monoclinic Rb2SBr4I2 (C2/m) / optB88-vdW (remark: doubtful) / hole effective mass (harmonic mean over directions) 0.948 mₑ
monoclinic ordered CsK0.5Rb0.5PtC2 (Cm) / r²SCAN (remark: doubtful) / hole effective mass (harmonic mean over directions) 0.374 mₑ
GaAsO3 (R3m) / LDA / hole effective mass (harmonic mean over directions) 1.529 mₑ / GH 22.60 GPa / Hill-averaged Young's modulus 63.48 GPa / stiffness matrix element C11 239.1 GPa / stiffness matrix element C12 139.0 GPa
Cs2ThAu2Se4 (C2/m) / r²SCAN+SOC (remark: doubtful) / hole effective mass (harmonic mean over directions) 0.891 mₑ
trigonal ordered Mg0.25Cd0.5Hg0.25S (P3m1) / r²SCAN-L / hole effective mass (harmonic mean over directions) 0.393 mₑ
NaAgTe (P63/mmc) / r²SCAN / hole effective mass (harmonic mean over directions) 0.161 mₑ
Cs3KAu2P2 (Pm) / r²SCAN / hole effective mass (harmonic mean over directions) 1.292 mₑ
orthorhombic K2P2SO5 (Imm2) / PBEsol (remark: doubtful) / hole effective mass (harmonic mean over directions) 3.545 mₑ
rhombohedral NaLaHf2O6 (R3) / HSE12s (remark: doubtful) / hole effective mass (harmonic mean over directions) 4.432 mₑ
triclinic Hg2SiSe2S2 (P1) / r²SCAN / hole effective mass (harmonic mean over directions) 0.898 mₑ / Γ-point frequency of the computational cell's topmost phonon branch 500.8 cm⁻¹ / ΔH_mix relative to Hg2SiS4 (I-4) and Hg2SiSe4 (I-4) 1.338 meV per atom
rhombohedral Au2TlBiCl6 (R-3) / SG4 / hole effective mass (harmonic mean over directions) 1.818 mₑ
orthorhombic MgAlInS4 (P222) / vdW-DF / hole effective mass (harmonic mean over directions) 1.512 mₑ / ΔH_mix relative to MgIn2S4 (P-42m) and MgAl2S4 (P-42m) 0.364 meV per atom
CaCdO2 (P3121) / PBEsol (remark: doubtful) / hole effective mass (harmonic mean over directions) 3.163 mₑ
KNa3Pt2H4 (P-4m2) / WC (remark: doubtful) / hole effective mass (harmonic mean over directions) 5.958 mₑ
trigonal Ba2Mg2O2SeTe (P3m1) / PBEsol / hole effective mass (harmonic mean over directions) 0.482 mₑ / GH 22.40 GPa / Hill-averaged Young's modulus 58.18 GPa / stiffness matrix element C11 80.68 GPa / stiffness matrix element C12 41.01 GPa
rhombohedral Sr3Bi2Se6 (R-3m) / vdW-DF-cx / hole effective mass (harmonic mean over directions) 0.666 mₑ
hexagonal NaCaP (P-62m) / PBEsol / hole effective mass (harmonic mean over directions) 0.437 mₑ / GH 33.22 GPa / Hill-averaged Young's modulus 80.14 GPa / stiffness matrix element C11 85.20 GPa / stiffness matrix element C12 24.48 GPa
tetragonal Hf2Pt2AlSb (I-42d) / mTASK / hole effective mass (harmonic mean over directions) 0.461 mₑ
rhombohedral Zn2Sc3InO8 (R-3m) / r²SCAN (remark: doubtful) / hole effective mass (harmonic mean over directions) 1.630 mₑ
rhombohedral Be2Zn3S4Te (R3m) / PBEsol / hole effective mass (harmonic mean over directions) 0.359 mₑ / GH 39.28 GPa / Hill-averaged Young's modulus 100.6 GPa / stiffness matrix element C11 131.2 GPa / stiffness matrix element C12 53.57 GPa
cubic Li3TaSe4 (P-43m) / rMGGAC / hole effective mass (harmonic mean over directions) 1.770 mₑ
CsBaSb (P4/nmm) / HLE16 (remark: doubtful) / hole effective mass (harmonic mean over directions) 1.848 mₑ
orthorhombic ordered Sn0.5Si0.5O2 (P222_1) / AM05 / hole effective mass (harmonic mean over directions) 2.810 mₑ
K2Al2Se3Te (C2) / PBEsol / hole effective mass (harmonic mean over directions) 0.645 mₑ / GH 7.80 GPa / Hill-averaged Young's modulus 21.16 GPa / Hill-averaged Poisson ratio 0.357 / longitudinal wave velocity of the polycrystalline aggregate 3.190 km s⁻¹
Cs2SiH6 (Fm-3m) / r²SCAN / hole effective mass (harmonic mean over directions) 2.032 mₑ / GH 8.73 GPa / Hill-averaged Young's modulus 22.55 GPa / stiffness matrix element C11 29.00 GPa / stiffness matrix element C12 12.55 GPa
tetragonal Sr2MnWO6 (I4/m) / r²SCAN (remark: not the ground state; doubtful) / hole effective mass (harmonic mean over directions) 0.795 mₑ
orthorhombic ordered Al0.5Ga0.5P0.25As0.25Sb0.5 (Amm2) / r²SCAN+D4 / hole effective mass (harmonic mean over directions) 0.177 mₑ / ΔH_mix relative to Ga4PAsSb2 (Amm2) and Al4PAsSb2 (Amm2) 4.049 meV per atom
K2ScSbTe2S2 (P2/m) / PBEsol / hole effective mass (harmonic mean over directions) 0.377 mₑ / GH 21.81 GPa / Hill-averaged Young's modulus 54.28 GPa / Γ-point frequency of the computational cell's topmost phonon branch 251.8 cm⁻¹ / Hill-averaged Poisson ratio 0.244 / longitudinal wave velocity of the polycrystalline aggregate 3.993 km s⁻¹
BaTiTa2O8 (C2/m) / r²SCAN (remark: doubtful) / hole effective mass (harmonic mean over directions) 2.589 mₑ
tetragonal InAl2P2N (I-4m2) / PBEsol / hole effective mass (harmonic mean over directions) 0.180 mₑ / GH 44.02 GPa / Hill-averaged Young's modulus 114.8 GPa / stiffness matrix element C11 176.8 GPa / stiffness matrix element C12 69.16 GPa
monoclinic HgMn3STe3 (C2) / PBEsol+U (remark: doubtful) / hole effective mass (harmonic mean over directions) 0.670 mₑ
hexagonal SrHOI (P6_3mc) / r²SCAN+D4 / hole effective mass (harmonic mean over directions) 0.879 mₑ